Simulation summary

clean a-HfO2 surface, reaction Mo(CO)6 → Mo(CO)5* + CO, cell footprint 1.19 nm²
functional: rev-vdW-DF2//r2SCAN+rVV10
remark: not checked against measurements; one patch of a glass that a learned potential made
E(adsorbed products) − E(separated reactants): -0.45 eV
reaction energy from the separated reactants to the separated products: -0.28 eV

bare TiN(100), reaction [C2H5S]* + Ru(EtCp)2 → EtCp* + [C2H5S]Ru(EtCp) (Ru(EtCp)2 = bis(ethylcyclopentadienyl)ruthenium) at a full inhibitor layer of diethyl sulfide (bound by Et2S → C2H5S* + C2H5*; 2.2 per nm²), less one molecule per cell,, 1.78 nm² cell, gas at 10 Pa
functional: transition-state theory on rev-vdW-DF2//r2SCAN+rVV10
remark: not checked against measurements; its electronic state is in doubt; no saddle was found; the products lie above the transition state; with estimated vibrations
log10(r_net / s⁻¹) per site at 150 °C, competing reactions neglected: -25.0
log10(r_net / s⁻¹) per site at 250 °C, competing reactions neglected: -19.6
log10(r_net / s⁻¹) per site at 350 °C, competing reactions neglected: -15.9